1. Cs₂ZrI₆ (space group Fm3̄m), element: Cs: r2SCAN+rVV10 minimum r2SCAN+vdW frequency of the Γ-point optical and cell-doubling zone-boundary phonons 17 cm⁻¹
2. Rb₂K₂MgP₂ (space group R3̄m), element: K: r2SCAN+rVV10 minimum r2SCAN+vdW frequency of the Γ-point optical and cell-doubling zone-boundary phonons 22 cm⁻¹